Calculated properties

Crystal  Case  Theory  Elevation of S relative to its starting height at an elapsed time of 91.91 fs [Å]
initially clean monoclinic HfO2(-111) with 0.8 S per nm² substituted for O  recoil ejection of S from the surface, single trajectory, topmost S bonded to 3 Hf atoms of the slab and given 8.819 eV of kinetic energy along the outward normal, 1.31 nm² supercell, T = 0 K  r2SCAN molecular dynamics  3.56